Calculations on the (100) surface of InAl4N5 [I-4] (10.6 Å film) with LDA yield an ionisation energy of 6.10 eV.